{"compound": "BiAsSe3", "space_group": "R3m", "system": "sheet, 3 layers", "method": "mBEEF", "remark": "doubtful", "EA [eV]": 5.26}
{"compound": "CaRh2Al2", "space_group": "P4/mbm, tetragonal", "system": "(1 0 0)-oriented surface, thickness t = 3.7 Å", "method": "BEEF-vdW", "workfunction [eV]": 4.43}
{"compound": "Ge7SSe2Te4", "space_group": "Cm, monoclinic", "system": "tellurium-site arsenic (site 2 of 4), 1/12 substitution", "method": "hybrid DFT (HSE06)", "remark": "doubtful: it includes the strain energy of another functional's geometry", "energy of substitution [eV]": 0.65}
{"compound": "CaRuBN", "space_group": "P4/nmm, tetragonal", "system": "nitrogen-site oxygen, 1/8 substitution", "method": "MACE-MPA-0 (machine-learned potential)", "energy of substitution [eV]": -3.50}
{"compound": "ScTi3", "space_group": "Pmmn, orthorhombic", "system": "(0 0 1)-oriented surface, thickness t = 5.2 Å", "method": "DFT (LDA)", "remark": "doubtful: it includes the strain energy of another functional's geometry", "surface energy per unit area [J/m²]": 1.78}
{"compound": "chalcopyrite LiAlTe2", "system": "(1 1 0)-oriented surface, thickness t = 11.2 Å", "method": "DFT-PBEsol", "calculated energy band gap [eV]": 2.05}
{"compound": "NbCoP", "space_group": "Pnma, orthorhombic", "system": "(0 1 0)-oriented surface, thickness t = 7.1 Å", "method": "DFT (r2SCAN)", "electronic DOS in a window of about ±0.2 eV centered on the Fermi energy [states/eV per atom]": 0.875}
{"compound": "Y2Pd4GaGe3", "space_group": "C222", "system": "As substituting for Ge (4-fold site), 1 in 9", "method": "hybrid DFT (HSE06)", "energy of substitution [eV]": -0.01}
{"compound": "Nb3WRh4Ni8", "space_group": "I4/mmm, tetragonal", "method": "DFT (r2SCAN)", "mean atomic volume [Å³/atom]": 12.8}
{"compound": "Mg14NbCu", "space_group": "P-6m2, hexagonal", "system": "neutral vacant magnesium site (next to 2 Cu and 10 Mg), 48 atoms per supercell, pure elements as reference", "method": "PET-OMat-S (machine-learned potential)", "defect formation energy [eV]": 0.79}
{"compound": "Hf2PtGe2", "space_group": "C2/m", "system": "(010) surface, 6.1 Å film", "method": "DFT (r2SCAN)", "nearest-neighbor distance averaged over all atoms [Å]": 2.622, "slab thickness between the outermost nuclei [Å]": 5.002, "closest atom–atom distance [Å]": 2.372}
{"compound": "Sr2IrZn", "space_group": "R3m, rhombohedral", "system": "strontium-site zirconium (site 1 of 2), 1/14 substitution", "method": "r²SCAN+SOC", "electronic DOS in a window of about ±0.4 eV centered on the Fermi energy [states/eV per atom]": 0.610}